Simulation summary

Compound & Space group & Functional & Remark & Result & experiment \\
\hline
RbK3Po2 & P-4m2 & DFT-PBEsol & - & isotropic aggregate V$_S$ 1.280 km/s; Debye characteristic temperature from elastic data 116.5 K & - \\
cubic perovskite cesium magnesium trichloride & - & rSCAN & - & electron band mass 0.36 m_0 & - \\
Ga5AlAs4Sb2 & Pmm2 & DFT-PBEsol & - & B$_0$ 62 GPa & - \\
NaYSeTe & R3m, rhombohedral & DFT-PBEsol & - & B$_0$ 37 GPa & - \\
SrCaTe$_6$ (strontium calcium telluride) & P-4, tetragonal & PET-OMat-S (machine-learned potential) & - & formation energy -0.7 eV/atom & - \\
RbVCl$_3$ (rubidium vanadium chloride) & P6$_3$/mmc, hexagonal & WC & not the ground state & largest atomic spin magnetic moment 2.423 Bohr magnetons & ordered moment = 2.3 μB (for V, extrapolated to 0 K) \\
SrTiN$_2$ (strontium titanium nitride) & P4/nmm, tetragonal & PET-OMat-S (machine-learned potential) & - & mean atomic volume 15 Å^3/atom & - \\
TlPN$_2$ & Fd-3m, cubic & DFT-PBEsol & - & Poisson's ratio ν$_H$ in the Hill approximation 0.269; isotropic aggregate V$_P$ 6.203 km/s; isotropic aggregate V$_S$ 3.486 km/s; Debye characteristic temperature from elastic data 489.9 K & - \\